r2SCAN+U+rVV10 gives Rb3GaCr2Cl9 (P-3m1) a net magnetic moment of 0.00 μB/atom.
r2SCAN+rVV10 predicts that C₁₈H₂₀CuN₆O₈ (No. 2) has a net magnetic moment of 0.02 μB/atom.
r2SCAN+rVV10 predicts that V₂MoTe₅Se (No. 8) has a net magnetic moment of 0.00 μB/atom.
r2SCAN meta-GGA gives Y₃Ga₂Al (No. 62) a net magnetic moment of 0.09 μB/atom.
r2SCAN+rVV10 predicts that RbKMnSe₂S (No. 12) has a net magnetic moment of 0.00 μB/atom.
r2SCAN meta-GGA gives Y₂MoMnSi₂C (No. 8) a net magnetic moment of 0.00 μB/atom.
r2SCAN meta-GGA predicts that VMnGe (No. 62) has a net magnetic moment of 0.67 μB/atom.
r2SCAN meta-GGA predicts that La₄CoZn₃ (No. 123) has a net magnetic moment of 0.14 μB/atom.
r2SCAN meta-GGA gives SrFeIrAs₂ (No. 119) a net magnetic moment of 0.00 μB/atom.
r2SCAN+U predicts that Cs₄BaPu₃O₁₂ (No. 148) has a net magnetic moment of 0.00 μB/atom.
r2SCAN meta-GGA predicts that NbMnPd₁₄ (No. 123) has a net magnetic moment of 0.32 μB/atom.
r2SCAN+U predicts that CaCu(CO₃)₂ (No. 2) has a net magnetic moment of 0.10 μB/atom.
r2SCAN meta-GGA gives La₅ZnSi₂ (No. 140) a net magnetic moment of 0.06 μB/atom.
r2SCAN meta-GGA predicts that LiURuO₆ (No. 163) has a net magnetic moment of 0.00 μB/atom.
r2SCAN+rVV10 gives Cs₃Ca₂USe₆ (No. 12) a net magnetic moment of 0.00 μB/atom.
r2SCAN+U gives Ba₂CeUO₆ (No. 87) a net magnetic moment of 0.00 μB/atom.